According to transition-state theory on rev-vdW-DF2//r2SCAN+rVV10 (no better than guessing on published processes), the initial uptake of tetraisopropoxohafnium after the inhibitor aniline (100 Pa; a full layer wherever it stays) on bare Cu(111) versus amorphous SiO2 with 4.1 OH per nm² (precursor at 10 Pa) (remark: this method missed its lab check on sticking probabilities; first steps on ideal surfaces, not a film's selectivity; one patch of a glass that a learned potential made; the limits are for a further step that takes 1 s or no time; the slab has a lower form; this approach missed its lab check on selectivity; uptake on Cu(111) is rough) has a lower limit of log10 of the uptake-rate ratio Cu(111)/SiO₂ at 150 °C of -2.8, a lower limit of log10 of the uptake-rate ratio Cu(111)/SiO₂ at 250 °C of -3.8, a lower limit of log10 of the uptake-rate ratio Cu(111)/SiO₂ at 350 °C of -4.3, a maximum log10 ratio of uptake rates, Cu(111) over SiO₂, at 150 °C (upper bound) of 0.0, a maximum log10 ratio of uptake rates, Cu(111) over SiO₂, at 250 °C (upper bound) of -0.7 and a maximum log10 ratio of uptake rates, Cu(111) over SiO₂, at 350 °C (upper bound) of -1.6.